Calculated properties

r2SCAN+rVV10//rev-vdW-DF2 predicts that the reaction Hf(CH3OH)(MeCp)2(NH2)* → Hf(MeCp)2(NH2)* + CH3OH* on Hf/N-terminated HfN(100) (remark: the same calculation in rev-vdW-DF2 missed its lab check) has an activation barrier relative to the adsorbed reactant of 0.57 eV.
rev-vdW-DF2 predicts that the reaction SiH2Cl2* → SiHCl2* + H* on Ni/Si-terminated NiSi(111) precovered with 1.3 iPr-amd per nm² (1.54 nm² cell, iPr-amd: N,N'-diisopropylacetamidinate) (remark: this method missed its lab check on clean surfaces' barriers; the saddle is mainly another motion than the bond's breaking) has an activation barrier relative to the adsorbed reactant of 0.20 eV, an activation barrier for the back reaction starting from separately adsorbed products of 1.25 eV and a transition-state energy relative to the gas-phase reactant of -0.32 eV.
optB88-vdW//rev-vdW-DF2 predicts that the elementary step CHCHCCHO* + * → CHCHCCO* + H* on Ir(100) (remark: the same calculation in rev-vdW-DF2 missed its lab check) has an activation barrier relative to the adsorbed reactant of 0.74 eV.
RPBE//rev-vdW-DF2 predicts that AlClF<sub>2</sub>* → AlF<sub>2</sub>* + Cl* on Al/Ru-terminated RuAl(110) has an activation barrier relative to the adsorbed reactant of 0.15 eV and a transition-state energy relative to the gas-phase reactant of -1.02 eV.
rev-vdW-DF2 predicts that the reaction C6H6* → cyclo[CCHCHCHCHCH]* + H* on Si-terminated Mo5Si3(110) (remark: this method missed its lab check) has an activation barrier relative to the adsorbed reactant of 0.69 eV and a transition-state energy relative to the gas-phase reactant of 0.15 eV.
optB88-vdW//rev-vdW-DF2 gives the reaction chd* → cyclo[CH2CHCHCHCHCH]* + H* on Ru(0001) precovered with 11.8 F per nm² (1.02 nm² cell, chd: 1,3-cyclohexadiene) (remark: the same calculation in rev-vdW-DF2 missed its lab check on clean surfaces' barriers; includes a transfer of charge that depends on the cell, and is probably overstated; the barrier may be too low, as DFT didn't follow the whole path) an activation barrier relative to the adsorbed reactant of 0.78 eV.
RPBE//rev-vdW-DF2 predicts that Si<sub>3</sub>H<sub>8</sub>* dissociation to SiH<sub>3</sub>SiHSiH<sub>3</sub>* and H* on Mo/Si-terminated t-MoSi<sub>2</sub>(110) (remark: an adsorbate has partly split; it probably has a faster way to split) has an activation barrier relative to the adsorbed reactant of 0.31 eV.
RPBE//rev-vdW-DF2 gives dissociation of adsorbed Co(CH<sub>2</sub>CHCH<sub>2</sub>)(CO)<sub>3</sub> into Co(CH<sub>2</sub>CHCH)(CO)<sub>3</sub>* and H* on Si-terminated CoSi<sub>2</sub>(111) bearing 5.4 CH<sub>3</sub> per nm² (1.49 nm² cell) (remark: the surface itself rearranges; the reactant is unbound in this method, so this means little) an activation barrier relative to the adsorbed reactant of 1.54 eV.
rev-vdW-DF2 gives the reaction AlI3* → AlI2* + I* on Al/Co-terminated CoAl(110) precovered with 3.3 PF3 per nm² (0.91 nm² cell) (remark: this method missed its lab check on clean surfaces' barriers; an adsorbed state may be short-lived; the layer rearranges into a higher form than its reference, and a lower one may exist) an activation barrier relative to the adsorbed reactant of 0.29 eV.
optB88-vdW//rev-vdW-DF2 gives the reaction Al(CH3)2Cl* → Al(CH3)Cl* + CH3* on Al/Ni-terminated NiAl(110) precovered with 2.4 dmap per nm² (1.64 nm² cell, dmap: 1-dimethylamino-2-propoxide) (remark: the same calculation in rev-vdW-DF2 missed its lab check on clean surfaces' barriers; the layer has a lower arrangement that the search missed; the barrier may be too high, as the path starts above the reactants' lowest state; the layer rearranges into a higher form than its reference, and a lower one may exist) an activation barrier relative to the adsorbed reactant of 0.43 eV.
r2SCAN+rVV10//rev-vdW-DF2 predicts that H elimination from AlH<sub>3</sub>(N(CH<sub>3</sub>)<sub>3</sub>)* on Mo(110) precovered by 5.3 I/nm², yielding AlH<sub>2</sub>(N(CH<sub>3</sub>)<sub>3</sub>)* + H* (1.12 nm² cell) (remark: the same calculation in rev-vdW-DF2 missed its lab check on clean surfaces' barriers; it may split as it lands) has an activation barrier relative to the adsorbed reactant of 0.29 eV.
optB88-vdW//rev-vdW-DF2 predicts that the reaction TiF4* → TiF3* + F* on Al-terminated Al3Ti(110) precovered with 5.7 C2H5 per nm² (1.4 nm² cell) (remark: the same calculation in rev-vdW-DF2 missed its lab check on clean surfaces' barriers; the surface itself rearranges; the layer rearranges into a higher form than its reference, and a lower one may exist; an adsorbed state may be short-lived; the barrier may be too high, as the path starts above the reactants' lowest state; the saddle has no imaginary mode on a rigid slab) has an activation barrier relative to the adsorbed reactant of 0.79 eV.
r2SCAN+rVV10//rev-vdW-DF2 gives the dissociation of adsorbed CoH(PF<sub>3</sub>)<sub>4</sub> into adsorbed CoH(PF<sub>3</sub>)<sub>3</sub> and PF<sub>3</sub> on the Co/Si-terminated CoSi(100) surface bearing 10.2 H atoms per nm² (1.56 nm² cell) (remark: the same calculation in rev-vdW-DF2 missed its lab check on clean surfaces' barriers; only an estimate, as no saddle converged; the slab's lower magnetic state isn't used) an activation barrier relative to the adsorbed reactant of 2.11 eV and a transition-state energy relative to the gas-phase reactant of 1.46 eV.
r2SCAN+rVV10//rev-vdW-DF2 predicts that conversion of the ring species cyclo[C(CH<sub>3</sub>)(O)CHCHCHCH]* to cyclo[C(CH<sub>3</sub>)(O)CHCCHCH]* with release of H* onto Rh(100) (remark: the same calculation in rev-vdW-DF2 missed its lab check) has an activation barrier relative to the adsorbed reactant of 0.90 eV.
optB88-vdW//rev-vdW-DF2 predicts that the reaction AlH3I* → AlH3* + I* on Al/Cu-terminated η2-CuAl(001) (axes b < c < a) (remark: the same calculation in rev-vdW-DF2 missed its lab check) has an activation barrier relative to the adsorbed reactant of 0.47 eV.
r2SCAN+rVV10//rev-vdW-DF2 predicts that the reaction Ti(CH3)2Cp2* → Ti(cyclo[CCHCHCHCH])(CH3)2(Cp)* + H* on N/Ti-terminated TiN(100) (remark: the same calculation in rev-vdW-DF2 missed its lab check) has an activation barrier relative to the adsorbed reactant of 1.07 eV and a transition-state energy relative to the gas-phase reactant of -0.01 eV.